{"compound": "Bi3O4F", "space_group": "C2/c", "method": "r2SCAN meta-GGA", "effective electron mass at 20° to the c direction [m0]": 0.40, "effective electron mass in the b direction [m0]": 0.52, "electron effective mass me* at 12° to [101] [m0]": 2.1}
{"compound": "Na2PbSnF6", "space_group": "R3", "method": "r2SCAN meta-GGA", "mn* parallel to the (001) plane [m0]": 0.71, "effective electron mass in the c direction [m0]": 0.68}
{"compound": "Ra2AgF8", "space_group": "Immm", "method": "r2SCAN meta-GGA", "effective electron mass in the b direction [m0]": 37}
{"compound": "K2MoOS3", "space_group": "Pnma", "method": "r2SCAN+rVV10", "effective electron mass in the b direction [m0]": 0.72, "me*[100] [m0]": 1.8, "effective electron mass in the c direction [m0]": 2.8}